Computed values

r2SCAN ΔSCF on r2SCAN+rVV10 geometries predicts that a Cl atom (bonded to W, and to Ru of the surface) of intact adsorbed WOCl4 on 0.25 ML O(hcp)/Ru(0001)-(2×2) (θ = 0.99 nm⁻²) (remark: its lab check passed, but had no case like this; at best metastable, as a reacted form is lower) has a BE(Cl 2p3/2) relative to the Fermi edge with single-line experimental calibration of 198.08 eV.
PBEsol ΔSCF on r2SCAN+rVV10 geometries gives a Cl atom (bonded to Al of the surface) of the adsorbed product of the step TiCl4 → TiCl3* + Cl* on clean Al(111) surface (θ = 0.91 nm⁻²) (remark: its lab check passed, but had no case like this; the product may have lower forms) a BE(Cl 2p3/2) relative to the Fermi edge with single-line experimental calibration of 198.19 eV.
PBEsol ΔSCF on r2SCAN+rVV10 geometries predicts that a Cl atom (bonded to Al of the surface) of reacted WCl6 (split into Cl5OW (with O from the slab, on Al) and Cl (on Al)) on clean (0001)-oriented α-Al2O3 surface (θ = 0.73 nm⁻²) (remark: its lab check passed, but had no case like this; other products may be lower) has a Cl 2p3/2 binding energy (referenced to the vacuum level of the adsorbate-free surface, calibrated to one measured line) of 203.93 eV.
PBEsol ΔSCF on r2SCAN+rVV10 geometries gives a Cl atom (in C6H18ClSb2Si2; bonded to Sb) of the adsorbed product of the step O-SbCl2* + Sb(SiMe3)3 → O-SbCl(Sb(SiMe3)2)* + SiMe3Cl (earlier: SbCl3 binds at O-H and loses Cl as HCl) on α-cristobalite SiO2(101) with 4.9 single silanols per nm² (coverage 0.61 per nm²) (remark: its lab check passed, but had no case like this; the product may have lower forms; less sure, as electrons probably drifted into a level that the hole pulls down) a Cl 2p3/2 binding energy (referenced to the vacuum level of the adsorbate-free surface, calibrated to one measured line) of 204.37 eV.
HSE06 ΔSCF on r2SCAN+rVV10 geometries predicts that a Cl atom (bonded to Nb, and to Hf of the surface; Cl-Nb 2.51 Å, Cl-surface Hf 2.61 Å) of intact adsorbed NbCl5 on hydroxylated m-HfO2(-111) with terminal and bridging OH coverages of 2.3 and 2.3 nm⁻² (θ = 0.76 nm⁻²) (remark: its lab check passed, but had no case like this; a bond of the surface opens) has a Cl 2p3/2 binding energy (referenced to the vacuum level of the adsorbate-free surface, calibrated to one measured line) of 204.13 eV.
PBEsol ΔSCF on r2SCAN+rVV10 geometries gives a Cl atom (in BCl2; bonded to B; one of 2 alike) of the adsorbed product of the step Si-H* + BCl3 → Si-BCl2* + HCl on (100)-oriented Si0.5Ge0.5 in the 2×1 dimer reconstruction with one chemisorbed H at every dimer atom (θ = 0.82 nm⁻²) (remark: its lab check passed, but had no case like this; one random arrangement of the alloy; the product may have lower forms) a Cl 2p3/2 binding energy (referenced to the vacuum level of the adsorbate-free surface, calibrated to one measured line) of 204.55 eV.
r2SCAN ΔSCF on r2SCAN+rVV10 geometries gives a Cl atom (in Cl3Ti; bonded to Ti, and to W of the surface; one of 2 alike) of the adsorbed product of the step TiCl4 → TiCl3* + Cl* on clean W(110) surface (θ = 0.88 nm⁻²) (remark: its lab check passed, but had no case like this; the product may have lower forms) a BE(Cl 2p3/2) relative to the Fermi edge with single-line experimental calibration of 198.93 eV.
PBEsol ΔSCF on r2SCAN+rVV10 geometries predicts that a Cl atom (in Cl3Zr; bonded to Zr, and to Ga of the surface; one of 2 alike) of reacted ZrCl4 (split into Cl3Zr (on Ga and O) and Cl (on Ga)) on clean β-Ga2O3(010) slab (θ = 0.73 nm⁻²) (remark: its lab check passed, but had no case like this; the surface is metastable, as it has a lower form; other products may be lower) has a Cl 2p3/2 binding energy (referenced to the vacuum level of the adsorbate-free surface, calibrated to one measured line) of 204.67 eV.
RPBE ΔSCF on r2SCAN+rVV10 geometries predicts that a Cl atom (in ClMoO2; bonded to Mo; accepting 2 H bonds from N) of the adsorbed product of the step N-H* + MoO2Cl2 → N-MoO2Cl* + HCl on θ-TaN(0001), with a full layer of NH in the places of the next N (θ = 1.12 nm⁻²) (remark: its lab check passed, but had no case like this; an idealized termination; the program warned about the relaxation's electronic state; the slab is probably too thin, so it may be 0.4 eV off; the product may have lower forms) has a BE(Cl 2p3/2) relative to the Fermi edge with single-line experimental calibration of 199.11 eV.
r2SCAN ΔSCF on r2SCAN+rVV10 geometries predicts that a Cl atom (bonded to In of the surface) of the adsorbed product of the step TiCl4 → TiCl3* + Cl* on clean InAs(110) slab (θ = 0.64 nm⁻²) (remark: its lab check passed, but had no case like this; the product may have lower forms) has a Cl 2p3/2 binding energy (referenced to the vacuum level of the adsorbate-free surface, calibrated to one measured line) of 202.38 eV.
r2SCAN ΔSCF on r2SCAN+rVV10 geometries gives a Cl atom (bonded to 2 Al) of intact adsorbed Al2Cl6 on bare Cu(111) (coverage 1.14 per nm²) (remark: its lab check passed, but had no case like this; partly dissociated, with a bond stretched by over 18%; at best metastable, as a reacted form is lower) a BE(Cl 2p3/2) relative to the Fermi edge with single-line experimental calibration of 200.09 eV.